r²SCAN gives tetragonal CeGa₃Pt in I4mm a volume per atom of 19.6 Å3/atom.